rev-vdW-DF2 predicts that a layer of adsorbed SiF on silicon-terminated TiSi2 (111) with the C54 structure (Strukturbericht) (supercell area of 1.36 nm²) (remark: not checked against measurements; the surface itself rearranges; at best metastable in rev-vdW-DF2; lies above a mixture of thinner and denser layers in rev-vdW-DF2; may be far too high, as forms that rebuild the surface were set aside) has a ΔEf per adsorbate at θ = 4.4 nm⁻² (ref. HF(g), SiH4(g), H2(g)) of -1.42 eV. r2SCAN+rVV10//rev-vdW-DF2 predicts that CH adsorbed on Mo(111) (supercell area of 1.2 nm²) (remark: at best metastable in rev-vdW-DF2; lies above a mixture of thinner and denser layers in rev-vdW-DF2) has an average formation energy per adsorbate with respect to CH4 and H2 gases, 6.7 adsorbates/nm² of 0.60 eV. rev-vdW-DF2 predicts that adsorbed layer of F atoms on Si-terminated CoSi2(111) (supercell area of 1.12 nm²) (remark: not checked against measurements; the surface itself rearranges; may be far too high, as forms that rebuild the surface were set aside) has a mean energy of formation per adsorbate from F2(g) at 16.1 per nm² of -3.70 eV and a mean energy of formation per adsorbate from F2(g) at 17.0 per nm² of -3.66 eV. r2SCAN+rVV10//rev-vdW-DF2 predicts that N(CH3)2 adlayer on the Ru/Si-terminated RuSi(110) surface (CsCl structure) (supercell area of 0.97 nm²) (remark: not checked against measurements) has a ΔEf per adsorbate at θ = 1.0 nm⁻² (ref. CH4(g), NH3(g), H2(g)) of 1.71 eV, a ΔEf per adsorbate at θ = 2.1 nm⁻² (ref. CH4(g), NH3(g), H2(g)) of 1.67 eV, a ΔEf per adsorbate at θ = 3.1 nm⁻² (ref. CH4(g), NH3(g), H2(g)) of 1.75 eV, a ΔEf per adsorbate at θ = 4.1 nm⁻² (ref. CH4(g), NH3(g), H2(g)) of 1.73 eV and a ΔEf per adsorbate at θ = 5.1 nm⁻² (ref. CH4(g), NH3(g), H2(g)) of 1.99 eV. rev-vdW-DF2 predicts that an adlayer of TiCp on Si-terminated TiSi(210) (axes b < c < a) (supercell area of 1.95 nm²) (remark: not checked against measurements; the program warned about an electronic state) has a mean reaction energy per adsorbate for forming the adlayer from Ti(s), CH4(g) and H2(g), at 4.1 nm⁻² of 4.29 eV. optB88-vdW//rev-vdW-DF2 gives an adlayer of C2H5 on Al-terminated θ-CuAl2(001) (1.46 nm² cell) (remark: not checked against measurements) an average formation energy per adsorbate with respect to CH4 and H2 gases, 0.7 adsorbates/nm² of 0.77 eV, an average formation energy per adsorbate with respect to CH4 and H2 gases, 1.4 adsorbates/nm² of 0.74 eV and an average formation energy per adsorbate with respect to CH4 and H2 gases, 2.7 adsorbates/nm² of 0.72 eV. RPBE//rev-vdW-DF2 predicts that an adlayer of C2H5 on Al-terminated Al3Ta(110) (1.4 nm² cell) (remark: not checked against measurements; may be far too high, as forms that rebuild the surface were set aside) has an average formation energy per adsorbate with respect to CH4 and H2 gases, 8.6 adsorbates/nm² of 2.60 eV. RPBE//rev-vdW-DF2 predicts that CH3O adsorbed on Ru(0001) (supercell area of 1.02 nm²) has a ΔEf per adsorbate at θ = 1.0 nm⁻² (ref. CH4(g), H2O(g), H2(g)) of 1.18 eV, a ΔEf per adsorbate at θ = 2.0 nm⁻² (ref. CH4(g), H2O(g), H2(g)) of 1.19 eV, a ΔEf per adsorbate at θ = 3.9 nm⁻² (ref. CH4(g), H2O(g), H2(g)) of 1.30 eV, a ΔEf per adsorbate at θ = 5.9 nm⁻² (ref. CH4(g), H2O(g), H2(g)) of 1.42 eV, a ΔEf per adsorbate at θ = 6.9 nm⁻² (ref. CH4(g), H2O(g), H2(g)) of 1.45 eV and a ΔEf per adsorbate at θ = 7.9 nm⁻² (ref. CH4(g), H2O(g), H2(g)) of 1.56 eV. RPBE//rev-vdW-DF2 predicts that atomic Mo overlayer on the Si-terminated (112) plane of MoSi2 with tetragonal crystal structure (supercell area of 1.24 nm²) (remark: not checked against measurements; the surface itself rearranges; at best metastable in rev-vdW-DF2; lies above a mixture of thinner and denser layers in rev-vdW-DF2; may be far too high, as forms that rebuild the surface were set aside) has an integral formation energy per adsorbate at 12.9 nm⁻², Mo(s) reference of 0.57 eV. r2SCAN+rVV10//rev-vdW-DF2 gives adsorbed layer of F atoms on Al-terminated Al3Ti(110) (supercell area of 1.4 nm²) (remark: not checked against measurements; lies above a mixture of thinner and denser layers in rev-vdW-DF2) a mean energy of formation per adsorbate from F2(g) at 2.1 per nm² of -4.48 eV and a mean energy of formation per adsorbate from F2(g) at 4.3 per nm² of -4.49 eV. RPBE//rev-vdW-DF2 gives an adlayer of acac on the Co/Si-terminated CoSi(100) surface (1.56 nm² cell, acac: acetylacetonate) (remark: not checked against measurements) a ΔEf per adsorbate at θ = 5.1 nm⁻² (ref. CH4(g), H2O(g), H2(g)) of 7.64 eV. RPBE//rev-vdW-DF2 predicts that a layer of surface-bound methylcyclopentadienyl groups on (211)-oriented rhodium (supercell area of 1.78 nm²) (remark: not checked against measurements; a forced packing, past saturation) has an average formation energy per adsorbate with respect to CH4 and H2 gases, 3.9 adsorbates/nm² of 7.64 eV and an average formation energy per adsorbate with respect to CH4 and H2 gases, 4.5 adsorbates/nm² of 7.94 eV. RPBE//rev-vdW-DF2 predicts that I adatoms on the Si-terminated (011) surface of IrSi (axes b < a < c) (supercell area of 1.57 nm²) (remark: not checked against measurements; lies above a mixture of thinner and denser layers in rev-vdW-DF2) has a mean energy of formation per adsorbate from I2(g) at 8.3 per nm² of -0.57 eV and a mean energy of formation per adsorbate from I2(g) at 8.9 per nm² of -0.48 eV. r2SCAN+rVV10//rev-vdW-DF2 predicts that (CH3)3CN adsorbed on W(110) (supercell area of 1.78 nm²) (remark: not checked against measurements; the surface itself rearranges; a forced packing, past saturation) has a ΔEf per adsorbate at θ = 4.5 nm⁻² (ref. CH4(g), NH3(g), H2(g)) of 1.96 eV and a ΔEf per adsorbate at θ = 5.1 nm⁻² (ref. CH4(g), NH3(g), H2(g)) of 2.63 eV. rev-vdW-DF2 gives O/ScSi(010) (adatom layer, Sc/Si-terminated surface, c < a < b) (supercell area of 1.16 nm²) (remark: not checked against measurements; the surface itself rearranges; the program warned about an electronic state) a mean energy of formation per adsorbate from O2(g) at 14.6 per nm² of -4.27 eV. r2SCAN+rVV10//rev-vdW-DF2 gives (CH3)3CN adlayer on the Si-terminated Mo5Si3 (110) facet (supercell area of 1.68 nm²) (remark: not checked against measurements; the surface itself rearranges; at best metastable in rev-vdW-DF2; a forced packing, past saturation) a ΔEf per adsorbate at θ = 5.4 nm⁻² (ref. CH4(g), NH3(g), H2(g)) of 3.84 eV. r2SCAN+rVV10//rev-vdW-DF2 predicts that adsorbed layer of O atoms on Al/Sc-terminated Al3Sc(111) (supercell area of 1.16 nm²) (remark: not checked against measurements) has a mean energy of formation per adsorbate from O2(g) at 0.9 per nm² of -4.75 eV and a mean energy of formation per adsorbate from O2(g) at 13.8 per nm² of -5.02 eV. optB88-vdW//rev-vdW-DF2 predicts that NH2 adsorbed on Pt(111) (supercell area of 1.29 nm²) has an average formation energy per adsorbate with respect to NH3 and H2 gases, 0.8 adsorbates/nm² of -0.14 eV, an average formation energy per adsorbate with respect to NH3 and H2 gases, 3.1 adsorbates/nm² of -0.04 eV, an average formation energy per adsorbate with respect to NH3 and H2 gases, 4.7 adsorbates/nm² of 0.07 eV, an average formation energy per adsorbate with respect to NH3 and H2 gases, 6.2 adsorbates/nm² of 0.15 eV, an average formation energy per adsorbate with respect to NH3 and H2 gases, 9.3 adsorbates/nm² of 0.25 eV and an average formation energy per adsorbate with respect to NH3 and H2 gases, 10.9 adsorbates/nm² of 0.31 eV. optB88-vdW//rev-vdW-DF2 gives an adlayer of acac on Ni-terminated δ-Ni2Si(100) (axes b < a < c) (1.05 nm² cell, acac: acetylacetonate) (remark: not checked against measurements; a forced packing, past saturation) a ΔEf per adsorbate at θ = 4.8 nm⁻² (ref. CH4(g), H2O(g), H2(g)) of 4.90 eV. RPBE//rev-vdW-DF2 gives HCOO adsorbed on Ni(111) (supercell area of 0.85 nm²) (remark: not checked against measurements; the surface itself rearranges; at best metastable in rev-vdW-DF2; a forced packing, past saturation) a ΔEf per adsorbate at θ = 11.8 nm⁻² (ref. H2O(g), CH4(g), H2(g)) of 3.47 eV. optB88-vdW//rev-vdW-DF2 gives adsorbed layer of I atoms on Ni/Si-terminated NiSi(111) (supercell area of 1.16 nm²) (remark: not checked against measurements) a mean energy of formation per adsorbate from I2(g) at 6.0 per nm² of -1.32 eV, a mean energy of formation per adsorbate from I2(g) at 6.9 per nm² of -1.20 eV and a mean energy of formation per adsorbate from I2(g) at 7.8 per nm² of -1.09 eV. optB88-vdW//rev-vdW-DF2 gives CH3O adsorbed on Al/Ni-terminated NiAl(110) (supercell area of 0.94 nm²) (remark: not checked against measurements; the surface itself rearranges; at best metastable in rev-vdW-DF2) a ΔEf per adsorbate at θ = 11.7 nm⁻² (ref. CH4(g), H2O(g), H2(g)) of 0.46 eV. optB88-vdW//rev-vdW-DF2 predicts that an adlayer of acac on the Al/Co-terminated CoAl(110) surface (1.6 nm² cell, acac: acetylacetonate) (remark: not checked against measurements; the surface itself rearranges) has a ΔEf per adsorbate at θ = 3.8 nm⁻² (ref. CH4(g), H2O(g), H2(g)) of 4.00 eV. rev-vdW-DF2 gives an adlayer of acac on Si-terminated PtSi(011) (axes b < a < c) (1.58 nm² cell, acac: acetylacetonate) (remark: not checked against measurements; the surface itself rearranges; a forced packing, past saturation) a ΔEf per adsorbate at θ = 5.1 nm⁻² (ref. CH4(g), H2O(g), H2(g)) of 4.52 eV. RPBE//rev-vdW-DF2 predicts that an adlayer of IrCp on Ir(211) (supercell area of 1.82 nm²) (remark: not checked against measurements) has a mean reaction energy per adsorbate for forming the adlayer from Ir(s), CH4(g) and H2(g), at 0.5 nm⁻² of 5.20 eV, a mean reaction energy per adsorbate for forming the adlayer from Ir(s), CH4(g) and H2(g), at 1.1 nm⁻² of 5.28 eV, a mean reaction energy per adsorbate for forming the adlayer from Ir(s), CH4(g) and H2(g), at 1.6 nm⁻² of 5.40 eV, a mean reaction energy per adsorbate for forming the adlayer from Ir(s), CH4(g) and H2(g), at 2.2 nm⁻² of 5.61 eV, a mean reaction energy per adsorbate for forming the adlayer from Ir(s), CH4(g) and H2(g), at 2.7 nm⁻² of 5.76 eV and a mean reaction energy per adsorbate for forming the adlayer from Ir(s), CH4(g) and H2(g), at 3.3 nm⁻² of 6.02 eV. optB88-vdW//rev-vdW-DF2 gives CH3CH(CH2)CH3 adlayer on the Al-terminated RuAl (100) facet (supercell area of 1.07 nm²) (remark: not checked against measurements; a forced packing, past saturation) an average formation energy per adsorbate with respect to CH4 and H2 gases, 6.5 adsorbates/nm² of 2.89 eV and an average formation energy per adsorbate with respect to CH4 and H2 gases, 8.4 adsorbates/nm² of 4.97 eV. RPBE//rev-vdW-DF2 gives CH3O adsorbed on Co(0001) (supercell area of 0.85 nm²) (remark: not checked against measurements) a ΔEf per adsorbate at θ = 8.2 nm⁻² (ref. CH4(g), H2O(g), H2(g)) of 1.56 eV, a ΔEf per adsorbate at θ = 9.4 nm⁻² (ref. CH4(g), H2O(g), H2(g)) of 1.76 eV and a ΔEf per adsorbate at θ = 10.6 nm⁻² (ref. CH4(g), H2O(g), H2(g)) of 2.03 eV. optB88-vdW//rev-vdW-DF2 predicts that an adlayer of Cp on Mo/N-terminated β-Mo2N(001) (supercell area of 1.62 nm²) (remark: not checked against measurements) has an average formation energy per adsorbate with respect to CH4 and H2 gases, 0.6 adsorbates/nm² of 3.87 eV, an average formation energy per adsorbate with respect to CH4 and H2 gases, 1.2 adsorbates/nm² of 3.89 eV, an average formation energy per adsorbate with respect to CH4 and H2 gases, 1.9 adsorbates/nm² of 3.90 eV, an average formation energy per adsorbate with respect to CH4 and H2 gases, 2.5 adsorbates/nm² of 4.03 eV, an average formation energy per adsorbate with respect to CH4 and H2 gases, 3.1 adsorbates/nm² of 4.14 eV and an average formation energy per adsorbate with respect to CH4 and H2 gases, 3.7 adsorbates/nm² of 4.26 eV. RPBE//rev-vdW-DF2 gives an adlayer of CH on Al/Rh-terminated RhAl(110) (1.01 nm² cell) (remark: not checked against measurements) an average formation energy per adsorbate with respect to CH4 and H2 gases, 1.0 adsorbates/nm² of 2.19 eV, an average formation energy per adsorbate with respect to CH4 and H2 gases, 4.0 adsorbates/nm² of 2.24 eV, an average formation energy per adsorbate with respect to CH4 and H2 gases, 5.9 adsorbates/nm² of 2.42 eV, an average formation energy per adsorbate with respect to CH4 and H2 gases, 7.9 adsorbates/nm² of 2.49 eV and an average formation energy per adsorbate with respect to CH4 and H2 gases, 9.9 adsorbates/nm² of 2.56 eV. optB88-vdW//rev-vdW-DF2 gives adsorbed layer of N atoms on Al/Ir-terminated IrAl(110) (supercell area of 1.02 nm²) (remark: not checked against measurements) a mean energy of formation per adsorbate from N2(g) at 1.0 per nm² of 0.02 eV and a mean energy of formation per adsorbate from N2(g) at 3.9 per nm² of 0.10 eV. RPBE//rev-vdW-DF2 gives an adlayer of atomic Si on Si-terminated HfSi(210) (axes b < c < a) (supercell area of 1.07 nm²) (remark: not checked against measurements; lies above a mixture of thinner and denser layers in rev-vdW-DF2) an average formation energy per adsorbate with respect to SiH4 and H2 gases, 3.7 adsorbates/nm² of 0.05 eV, an average formation energy per adsorbate with respect to SiH4 and H2 gases, 5.6 adsorbates/nm² of 0.07 eV, an average formation energy per adsorbate with respect to SiH4 and H2 gases, 7.5 adsorbates/nm² of 0.07 eV, an average formation energy per adsorbate with respect to SiH4 and H2 gases, 9.4 adsorbates/nm² of 0.02 eV, an average formation energy per adsorbate with respect to SiH4 and H2 gases, 11.2 adsorbates/nm² of 0.02 eV and an average formation energy per adsorbate with respect to SiH4 and H2 gases, 13.1 adsorbates/nm² of 0.01 eV. optB88-vdW//rev-vdW-DF2 predicts that an adlayer of CH3C on Si-terminated ZrSi2(021) (axes c < a < b) (0.92 nm² cell) (remark: not checked against measurements) has an average formation energy per adsorbate with respect to CH4 and H2 gases, 1.1 adsorbates/nm² of 1.47 eV, an average formation energy per adsorbate with respect to CH4 and H2 gases, 2.2 adsorbates/nm² of 1.46 eV, an average formation energy per adsorbate with respect to CH4 and H2 gases, 3.3 adsorbates/nm² of 1.46 eV, an average formation energy per adsorbate with respect to CH4 and H2 gases, 4.4 adsorbates/nm² of 1.60 eV, an average formation energy per adsorbate with respect to CH4 and H2 gases, 5.5 adsorbates/nm² of 1.72 eV and an average formation energy per adsorbate with respect to CH4 and H2 gases, 6.6 adsorbates/nm² of 1.80 eV.